Calculated properties

r2SCAN+rVV10 run on rhombohedral Y8SiP3Te4 in R-3m, #166 finished: spectral width of the hyperbolic regime = 0.33 eV, average interband ε₂ between 800 and 2500 nm = 1.2
DFT-r2SCAN run on trigonal Co3Be2Ge in P-3m1, #164 finished: spectral width of the hyperbolic regime = 0.00 eV, average interband ε₂ between 800 and 2500 nm = 19
DFT-r2SCAN run on Mg3Rh3In2 in Pmmm finished: spectral width of the hyperbolic regime = 0.00 eV, average interband ε₂ between 800 and 2500 nm = 34
DFT-r2SCAN run on tetragonal Ba3YB24 in P4/mmm, #123 finished: spectral width of the hyperbolic regime = 0.33 eV, average interband ε₂ between 800 and 2500 nm = 4.7
DFT-r2SCAN run on orthorhombic Ga5Ge in Cmmm, #65 finished: spectral width of the hyperbolic regime = 0.00 eV, average interband ε₂ between 800 and 2500 nm = 75
DFT-r2SCAN run on orthorhombic Ni2SnP in Pnma, #62 finished: spectral width of the hyperbolic regime = 0.00 eV, average interband ε₂ between 800 and 2500 nm = 35
DFT-r2SCAN run on Rh2Ir in Immm finished: spectral width of the hyperbolic regime = 0.00 eV, average interband ε₂ between 800 and 2500 nm = 79
DFT-r2SCAN run on Ca2Pd6P3 in P-62m finished: spectral width of the hyperbolic regime = 0.00 eV, average interband ε₂ between 800 and 2500 nm = 30
DFT-r2SCAN run on tetragonal MgRhZn2 in I4/mmm, #139 finished: spectral width of the hyperbolic regime = 0.00 eV, average interband ε₂ between 800 and 2500 nm = 19
DFT-r2SCAN run on monoclinic Mg4CuIn in C2/c, #15 finished: spectral width of the hyperbolic regime = 0.00 eV, average interband ε₂ between 800 and 2500 nm = 65
DFT-r2SCAN run on tetragonal HfTiNbPt in P4mm, #99 finished: spectral width of the hyperbolic regime = 0.00 eV, average interband ε₂ between 800 and 2500 nm = 48
DFT-r2SCAN run on orthorhombic ZnInSnS4 in Imma, #74 finished: spectral width of the hyperbolic regime = 0.13 eV, average interband ε₂ between 800 and 2500 nm = 0.45
DFT-r2SCAN run on tetragonal Ba2Pt3AuGe4 in P-4m2, #115 finished: spectral width of the hyperbolic regime = 0.00 eV, average interband ε₂ between 800 and 2500 nm = 32
DFT-r2SCAN run on tetragonal Cu3Ag in I4/mmm, #139 finished: spectral width of the hyperbolic regime = 0.00 eV, average interband ε₂ between 800 and 2500 nm = 1.2
DFT-r2SCAN run on tetragonal La2Ir4Ga3Ge in P-4m2, #115 finished: spectral width of the hyperbolic regime = 0.00 eV, average interband ε₂ between 800 and 2500 nm = 31
r2SCAN+rVV10 run on monoclinic GeIrS3 in P2_1/m, #11 finished: spectral width of the hyperbolic regime = 0.09 eV, average interband ε₂ between 800 and 2500 nm = 8.6
DFT-r2SCAN run on tetragonal Rh4PtIn5 in P4/mmm, #123 finished: spectral width of the hyperbolic regime = 0.00 eV, average interband ε₂ between 800 and 2500 nm = 25
r2SCAN+rVV10 run on tetragonal MgInBi2 in P4/mmm, #123 finished: spectral width of the hyperbolic regime = 0.00 eV, average interband ε₂ between 800 and 2500 nm = 33
DFT-r2SCAN run on tetragonal Sr5AgIn4 in P4/mmm, #123 finished: spectral width of the hyperbolic regime = 0.00 eV, average interband ε₂ between 800 and 2500 nm = 22
r2SCAN+rVV10 run on tetragonal CaSn2Sb in P4/mmm, #123 finished: spectral width of the hyperbolic regime = 0.00 eV, average interband ε₂ between 800 and 2500 nm = 60
DFT-r2SCAN run on Sc6RuPd5 in Cmmm finished: spectral width of the hyperbolic regime = 0.00 eV, average interband ε₂ between 800 and 2500 nm = 22
DFT-r2SCAN run on orthorhombic Zr3RhPd2 in Cmmm, #65 finished: spectral width of the hyperbolic regime = 0.00 eV, average interband ε₂ between 800 and 2500 nm = 42
r2SCAN+rVV10 run on rhombohedral CaZr4Se8 in R-3m, #166 finished: spectral width of the hyperbolic regime = 0.58 eV, average interband ε₂ between 800 and 2500 nm = 0.55
DFT-r2SCAN run on tetragonal Ca2Pd3GaSi4 in P-4m2, #115 finished: spectral width of the hyperbolic regime = 0.00 eV, average interband ε₂ between 800 and 2500 nm = 33